Simulation summary

compound & theory & remark & result \\
\hline
intralayer N interstitial in free-standing monolayer MoSi₂N₄ & r2SCAN+rVV10 & the same atoms are lower as another defect; not checked against measurements & neutral-state formation energy with gaseous N₂ as the reference phase 5.87 eV \\
Nb on S's site in free-standing monolayer 2H-WS2 & rev-vdW-DF2 & not checked against measurements & E^f[X⁰] with bcc Nb and α-S as reference states 4.68 eV \\
F on S's site beside a vacancy of S in the same plane in free-standing monolayer 2H-MoS2 & HSE06 hybrid DFT & a lower bound, as the guest's own compounds aren't counted; not checked against measurements & E_f (q = 0, Mo-rich, μ_F from F₂ gas) -0.67 eV; E_f (q = 0, S-rich, μ_F from F₂ gas) 2.25 eV \\
substitutional defect N_Se in an unsupported 1T-PtSe₂ sheet one monolayer thick & r2SCAN+rVV10 & a lower bound, as the guest's own compounds aren't counted; not checked against measurements & E_f (q = 0, Pt-rich, μ_N from N₂ gas) 2.66 eV; E_f (q = 0, Se-rich, μ_N from N₂ gas) 3.19 eV \\